DFT results

Crystal & Case & Theory & Remark & Lower end of the band's harmonic frequency range [cm-1] & ν̃_harm of the band's highest-wavenumber component [cm-1] \\
\hline
low-cristobalite SiO2(101) (single-silanol coverage: 4.9 nm⁻²) & band of the umbrella of CH3 bonded to O (3 modes per cell) at the reacting site after the step Hf-O-H* + Ti(OMe)4 → Hf-O-Ti(OMe)3* + MeOH (earlier: HfCl4 binds at O-H and loses Cl as HCl, then H2O replaces the grafted group's Cl with OH, releasing HCl (three times)), slab model with a cell area of 1.6 nm² & r²SCAN+rVV10 & such values missed their lab check in r2SCAN+rVV10; the product may have lower forms & 1460 & 1466 \\